Computed values

amorphous hydrogenated silicon nitride (SiN:H) with 20 atomic percent hydrogen (simulation cell Si44N62H26), one N2 molecule, at one cell's bottleneck, in a ring of 6 Si and 6 N atoms, centred 1.07 Å from the nearest atom of the undisturbed glass, closest contact N to H 2.14 Å, at the transition state; r²SCAN+rVV10 (remark: the glass is a bond-switching model; for the intact gas, which may also react with the glass); harmonic wavenumber ν̃ of the highest-frequency guest mode in a rigid glass matrix 2350 cm^-1; 2nd highest harmonic vibrational wavenumber of the guest in the rigid glass 400 cm^-1; 3rd highest harmonic vibrational wavenumber of the guest in the rigid glass 350 cm^-1; ω_harm of the guest (4th highest mode, fixed host) 260 cm^-1; ω_harm of the guest (5th highest mode, fixed host) 160 cm^-1
B- and P-doped silica glass with B:P:Si = 3:2:14 (simulated as Si28B6P4O75), one Xe atom, at one cell's bottleneck, centred 1.57 Å from the nearest atom of the undisturbed glass, closest contact Xe to O 2.83 Å, at the transition state; r²SCAN+rVV10 (remark: the glass is a bond-switching model; a lower path may be missing); harmonic wavenumber ν̃ of the highest-frequency guest mode in a rigid glass matrix 150 cm^-1; 2nd highest harmonic vibrational wavenumber of the guest in the rigid glass 90 cm^-1
a-SiO2 with OH:Si = 1:6 (Si36O75H6 cell), one CH4 molecule, at one cell's lowest site, centred 3.3 Å from the nearest atom of the undisturbed glass, closest contact H to O 2.73 Å, at rest; r²SCAN+rVV10 (remark: the glass is a bond-switching model); harmonic wavenumber ν̃ of the highest-frequency guest mode in a rigid glass matrix 3140 cm^-1; 2nd highest harmonic vibrational wavenumber of the guest in the rigid glass 3130 cm^-1; 3rd highest harmonic vibrational wavenumber of the guest in the rigid glass 3110 cm^-1; ω_harm of the guest (4th highest mode, fixed host) 3000 cm^-1; ω_harm of the guest (5th highest mode, fixed host) 1540 cm^-1; ω_harm of the guest (6th highest mode, fixed host) 1540 cm^-1
Si40O40N18C10H14 model of amorphous SiOCN with 11 at.% hydrogen, one CH4 molecule, at one cell's bottleneck, in a ring of 9 Si, 2 C, 4 N and 3 O atoms, centred 1.66 Å from the nearest atom of the undisturbed glass, closest contact H to H 1.79 Å, at the transition state; r²SCAN+rVV10 (remark: the glass is a bond-switching model); harmonic wavenumber ν̃ of the highest-frequency guest mode in a rigid glass matrix 3270 cm^-1; 2nd highest harmonic vibrational wavenumber of the guest in the rigid glass 3180 cm^-1; 3rd highest harmonic vibrational wavenumber of the guest in the rigid glass 3140 cm^-1; ω_harm of the guest (4th highest mode, fixed host) 3020 cm^-1; ω_harm of the guest (5th highest mode, fixed host) 1580 cm^-1; ω_harm of the guest (6th highest mode, fixed host) 1550 cm^-1
low-k organosilicate glass (SiCOH) with a 2:3 CH3:Si ratio (Si27C18O45H54 supercell), one NO molecule, at one cell's lowest site, centred 2.71 Å from the nearest atom of the undisturbed glass, closest contact O to H 2.61 Å, at rest; r²SCAN+rVV10 (remark: the glass is a bond-switching model; the search can miss sites where the gas takes an electron or reacts); harmonic wavenumber ν̃ of the highest-frequency guest mode in a rigid glass matrix 1980 cm^-1; 2nd highest harmonic vibrational wavenumber of the guest in the rigid glass 130 cm^-1; 3rd highest harmonic vibrational wavenumber of the guest in the rigid glass 110 cm^-1; ω_harm of the guest (4th highest mode, fixed host) 80 cm^-1; ω_harm of the guest (5th highest mode, fixed host) 70 cm^-1; ω_harm of the guest (6th highest mode, fixed host) 70 cm^-1
densified vitreous SiO2, one Xe atom, at one cell's lowest site, centred 2.77 Å from the nearest atom of the undisturbed glass, closest contact Xe to O 3.00 Å, at rest; r²SCAN+rVV10 (remark: the glass is a bond-switching model); harmonic wavenumber ν̃ of the highest-frequency guest mode in a rigid glass matrix 120 cm^-1; 2nd highest harmonic vibrational wavenumber of the guest in the rigid glass 100 cm^-1; 3rd highest harmonic vibrational wavenumber of the guest in the rigid glass 60 cm^-1
ZrO2 glass, one He atom, at one cell's lowest site, centred 2.34 Å from the nearest atom of the undisturbed glass, closest contact He to O 2.43 Å, at rest; r²SCAN+rVV10 (remark: a learned potential made the glass); harmonic wavenumber ν̃ of the highest-frequency guest mode in a rigid glass matrix 340 cm^-1; 2nd highest harmonic vibrational wavenumber of the guest in the rigid glass 300 cm^-1; 3rd highest harmonic vibrational wavenumber of the guest in the rigid glass 250 cm^-1
non-crystalline SiC hydrogenated to 42 at.% H (cell formula Si40C44H60), one Xe atom, at one cell's bottleneck, centred 1.04 Å from the nearest atom of the undisturbed glass, closest contact Xe to H 2.36 Å, at the transition state; r²SCAN+rVV10 (remark: the glass is a bond-switching model; the top is approximate, as no saddle converged); harmonic wavenumber ν̃ of the highest-frequency guest mode in a rigid glass matrix 160 cm^-1; 2nd highest harmonic vibrational wavenumber of the guest in the rigid glass 140 cm^-1
amorphous sp²-bonded BN, one NH3 molecule, at one cell's bottleneck, in a ring of 8 B and 8 N atoms, centred 2.24 Å from the nearest atom of the undisturbed glass, closest contact H to N 2.07 Å, at the transition state; r²SCAN+rVV10 (remark: the glass is a bond-switching model; for the intact gas, which may also react with the glass; a lower path may be missing); ω_harm of the guest (7th highest mode, fixed host) 530 cm^-1; ω_harm of the guest (8th highest mode, fixed host) 470 cm^-1; ω_harm of the guest (9th highest mode, fixed host) 400 cm^-1; ω_harm of the guest (10th highest mode, fixed host) 360 cm^-1; ω_harm of the guest (11th highest mode, fixed host) 300 cm^-1
Si28B24N54C8H10 model of amorphous SiBCN with 8 at.% hydrogen, one H2O molecule, at one cell's lowest site, centred 2.28 Å from the nearest atom of the undisturbed glass, closest contact O to Si 2.20 Å, at rest; r²SCAN+rVV10 (remark: the glass is a bond-switching model; for the intact gas, which may also react with the glass); ω_harm of the guest (7th highest mode, fixed host) 230 cm^-1; ω_harm of the guest (8th highest mode, fixed host) 180 cm^-1; ω_harm of the guest (9th highest mode, fixed host) 150 cm^-1
a-C:H network whose H atomic fraction is 36% (represented by C96H54), one CH4 molecule, at one cell's lowest site, centred 2.79 Å from the nearest atom of the undisturbed glass, closest contact H to H 2.20 Å, at rest; r²SCAN+rVV10 (remark: the glass is a bond-switching model); ω_harm of the guest (7th highest mode, fixed host) 1310 cm^-1; ω_harm of the guest (8th highest mode, fixed host) 1310 cm^-1; ω_harm of the guest (9th highest mode, fixed host) 1300 cm^-1; ω_harm of the guest (10th highest mode, fixed host) 240 cm^-1; ω_harm of the guest (11th highest mode, fixed host) 210 cm^-1; ω_harm of the guest (12th highest mode, fixed host) 130 cm^-1
Si4O5N2 glass, one Ar atom, at one cell's lowest site, centred 3.15 Å from the nearest atom of the undisturbed glass, closest contact Ar to O 3.17 Å, at rest; r²SCAN+rVV10 (remark: a learned potential made the glass); harmonic wavenumber ν̃ of the highest-frequency guest mode in a rigid glass matrix 80 cm^-1; 2nd highest harmonic vibrational wavenumber of the guest in the rigid glass 70 cm^-1; 3rd highest harmonic vibrational wavenumber of the guest in the rigid glass 50 cm^-1